Hf2ZrCo3 (110) (P4/mmm), 4.4 Å slab / HSE12s (remark: doubtful) / vacuum work function 4.07 eV
Tl4SSe (010) (C2/m), 6.5 Å slab / DFT-PBEsol / E_surf 0.24 J/m²